First-principles data

At the transition-state theory on r2SCAN+rVV10 level, the reaction O-H* + (O)2SiCl2* → (O)3SiCl* + HCl (later ligand exchange; following O-H* + SiCl4 → O-SiCl3* + HCl and then O-H* + O-SiCl3* → (O)2SiCl2* + HCl; the grafted Si is bonded to two O of the surface) on amorphous SiO2 surface bearing 4.1 OH groups per nm² (1.45 nm² simulation cell) (remark: this method missed its lab check on barriers; a higher saddle may lie on the way; may be largely strain; one patch of a glass that a learned potential made) shows a log10(k/s⁻¹) at 100 °C of -13.1, a log10(k/s⁻¹) at 200 °C of -7.8, a log10(k/s⁻¹) at 300 °C of -4.3 and a log10(k/s⁻¹) at 400 °C of -1.9.

According to transition-state theory on HSE06-D3(BJ)//r2SCAN+rVV10 with a ωB97M-V cluster correction, the etch step (*O)(*Si)(*SiH)SiF + HF(g) + H2O(g) → (*Si)(*SiH)SiF2···*OH + H2O(g) (HF adding across the Si-O back bond, with H2O as the proton's relay; O inserted in one of its back bonds) on hydrogen-passivated Si(100)-2×1 surface with one hydrogen atom on each dimer atom (lateral cell size: 1.18 nm²) (remark: r2SCAN+rVV10 missed its lab check on barriers; the products lie above the transition state) has a log₁₀ of the surface reaction rate constant k (s⁻¹) from the adsorbed state at 25 °C of -1.6, a log₁₀ of the surface reaction rate constant k (s⁻¹) from the adsorbed state at 250 °C of 3.8 and a log₁₀ of the surface reaction rate constant k (s⁻¹) from the adsorbed state at 600 °C of 6.6.

According to transition-state theory on rev-vdW-DF2//r2SCAN+rVV10, the reaction Si (second layer) + Ge (top layer) → Si (top layer) + Ge (second layer) (direct exchange between the top two layers; the two bonded atoms swap places directly, with no adatom or vacancy to help) on Cl/Ge(001)-(2×1) (2.56 nm² simulation cell) (remark: not checked against measurements) has a log10(k/s⁻¹) at 300 °C of -4.4, a log10(k/s⁻¹) at 400 °C of -1.7 and a log10(k/s⁻¹) at 500 °C of 0.3.